Simulation summary

Crystal, Symmetry, Case, Theory, Remark, Top optical phonon [cm⁻¹]
Cr3Si-type V3Pt, -, -0.75% uniaxial strain along [110], DFT (r2SCAN), without LO-TO splitting, 275
LuNbO4, "P21/c, monoclinic", -, SevenNet-0 (machine-learned potential), without LO-TO splitting, 761